O vacancy near the interface between monoclinic HfO$_{2}$(001) and amorphous SiO$_{2}$, HfO$_{2}$ on top, 2.2 Å into the amorphous SiO2 from interface 1, total charge 0, reaction: among the atoms of Si-Si + HCl, a step that breaks Si-Si and Cl-H and forms Hf-Cl, Hf-O, Si-Cl, Si-O and Si-H
functional: r²SCAN + transition-state theory with a kT/h prefactor
remark: one path at one site in one model; a more direct path may be much lower; HSE06 and r2SCAN have different tops; r2SCAN's zero-point terms may not suit the hybrids; not checked against measurements
decadic logarithm of the forward rate constant in 1/s, corrected for zero-point energy, at 125 °C: -3.1
decadic logarithm of the forward rate constant in 1/s, corrected for zero-point energy, at 400 °C: 3.7
log10 of the backward rate constant in s⁻¹, including ZPE correction, at 125 °C: -29.8
log10 of the backward rate constant in s⁻¹, including ZPE correction, at 400 °C: -12.1

threefold-coordinated Si with two Si and one O neighbours and a dangling bond, near the SiO$_{2}$/Si(001) interface (model 3), 0.7 Å into the Si from interface 2, total charge -1, reaction: Si-H → H in one of that atom's back bonds
functional: HSE06 + transition-state theory with a kT/h prefactor
remark: one path at one site in one model; a carrier stays in the bands, so the reacting atoms have another charge; this method missed its lab check
decadic logarithm of the forward rate constant in 1/s, corrected for zero-point energy, at 125 °C: -11.3
decadic logarithm of the forward rate constant in 1/s, corrected for zero-point energy, at 400 °C: -1.2